Calculated properties

We ran EAM (force field) on the Ti-W compound Ti<sub>3</sub>W<sub>5</sub> (No. 65) (remark: without LO-TO splitting) and found that its highest phonon wavenumber at q = 0 (without LO–TO splitting) is 292 cm⁻¹. When BeCu<sub>2</sub>GeTe<sub>4</sub> (No. 121) is calculated with GGA-PBEsol (remark: without LO-TO splitting), the highest phonon wavenumber at q = 0 (without LO–TO splitting) is 467 cm⁻¹. We ran GGA-PBEsol on the Sc-Rh-Zn compound ScRhZn<sub>4</sub> (No. 216) (remark: doubtful) and found that its average ε<sub>∞</sub> is 28.95 and its orientationally averaged refractive index in the long-wavelength limit is 5.381. When HfTiSi (hafnium titanium silicide) (No. 46) is calculated with HSE, the computed bandgap is 0.0 eV. We ran PET-OMAD-S (machine-learned potential) on SnSi<sub>5</sub>C<sub>6</sub> (No. 21) and found that its formation energy from the elements is 0.0 eV/atom. When Sr<sub>2</sub>Au<sub>3</sub>Ge (strontium gold germanide) (No. 166) (+0.75% (0001) biaxial strain) is calculated with HSE, the minimum optical phonon frequency ω<sub>min</sub> at the Γ point (imaginary modes negative) is 33.37 cm⁻¹. When Al<sub>5</sub>PAsSb<sub>3</sub> (No. 44) (at a pressure of 2 GPa) is calculated with r²SCAN, the cell parameter a is 4.163 Å, the b is 4.164 Å, the cell length c is 29.27 Å, the density ρ is 3.966 g/cm³, the ⟨d<sub>NN</sub>⟩ is 2.528 Å and the shortest As–X distance (X in the first shell) is 2.471 Å. When Ag<sub>3</sub>BiSe<sub>4</sub> (silver bismuth selenide) (No. 121) is calculated with r²SCAN, the mean density of states in a window of roughly ±0.2 eV centred on E<sub>F</sub> is 0.499 states/eV per atom. We ran LDA on Cu<sub>2</sub>ZnI<sub>4</sub> (copper zinc iodide) (No. 121) and found that its minimum optical phonon frequency ω<sub>min</sub> at the Γ point (imaginary modes negative) is 53.57 cm⁻¹. We ran r²SCAN+SOC on the Ti-Pt-Li compound Ti<sub>4</sub>PtLi (No. 123) and found that its average volume per atom is 17 Å3/atom. When Ti<sub>2</sub>ZnN MAX phase (+1% (0001) biaxial strain) is calculated with PET-MAD-S 1.6 (machine-learned potential), the average volume per atom is 13 Å3/atom. When ScYTl<sub>2</sub>Te<sub>3</sub>S (No. 6) is calculated with r²SCAN (remark: without LO-TO splitting), the highest phonon wavenumber at q = 0 (without LO–TO splitting) is 248 cm⁻¹. When NaRbK<sub>2</sub>OI<sub>2</sub> (No. 107) is calculated with N12, the average volume per atom is 34 Å3/atom. We ran PET-OMAD-S (machine-learned potential) on BaCu<sub>2</sub>S<sub>2</sub> (barium copper sulfide) (No. 141) (-1% (001) biaxial strain) and found that its strain energy E<sub>s</sub> is 1.020 meV atom⁻¹ and its average in-plane stress (σ<sub>xx</sub> + σ<sub>yy</sub>)/2 (tensile > 0) is -0.693 GPa. We ran r²SCAN on La6Sb3Se2S (C2/m) and found that its mean density of states in a window of roughly ±0.4 eV centred on E<sub>F</sub> is 0.452 states/eV per atom, its max. Γ phonon freq. (computed cell) is 194.2 cm⁻¹ and its enthalpy of mixing ΔH<sub>mix</sub> from the P4/mmm end members La<sub>2</sub>SbSe and La<sub>2</sub>SbS is -0.924 meV atom⁻¹. When Hf<sub>4</sub>S<sub>5</sub>Te<sub>3</sub> (No. 156) is calculated with r²SCAN, the mean density of states in a window of roughly ±0.4 eV centred on E<sub>F</sub> is 0.234 states/eV per atom.